First-principles data

| Crystal | Symmetry | System | Functional | Calculated smallest direct gap [eV] |
|---|---|---|---|---|
| ZrSnF6 | P2/c | 2D sheet, 2 layers | PBE0@PBE | 5.997 |
| Mg3SSeTe | P3m1 | - | HSE06@PBE | 2.213 |